First-principles data

crystal, case, theory, remark, initial-state chemical shift of the O 1s binding energy from its mean in the defect-free film [eV], "ΔEB(O 1s, initial state) with respect to the same site in the defect-free cell [eV]"
low-density a-InGaZnO4 (ρ = 5.24 g/cm³), "O atom (bonded to 1 Ga and 2 Zn; 2.88 Å from the defect) at interstitial H (charge +1; as a hydroxyl; nearest metals Zn at 2.6 Å, In at 2.6 Å, In at 2.7 Å, Zn at 2.9 Å and Zn at 3.1 Å)", r2SCAN, "not checked against measurements; a learned potential made the glass; without the cell's charged background, about 0.2 eV higher per unit of positive charge; with the core hole its sign may differ", -0.24, 0.12